## O vacancy with added H near the amorphous SiO2/amorphous InGaZnO4 interface (model 2), at a depth of 0.5 Å in amorphous SiO2 from interface 2
r2SCAN results
remark: one site in one model; the passivant doesn't stay bonded at the defect; its depth differs with its charge; the same calculation in HSE06 missed its lab check
+3/+1 trap level above the valence band edge of amorphous InGaZnO4: 1.30 eV

## interstitial oxygen near the interface between amorphous Al2O3 and the underlying amorphous InGaZnO4, 5.3 Å into the amorphous InGaZnO4 from interface 2, bonded to 1 Ga + 1 O + 1 Zn at charge +2, bonded to 1 Ga + 2 In at charge -2
HSE06 results
remark: one site in one model; a metastable level; the glass itself may hold the carrier; this method missed its lab check
0/-1 trap level above the valence band edge of amorphous InGaZnO4: 2.22 eV
trap level (0/-1) below E_C of a-InGaZnO4: 0.41 eV
0/-1 trap level above the valence band edge of amorphous Al2O3: 2.14 eV
trap level (0/-1) below E_C of a-Al2O3: 3.30 eV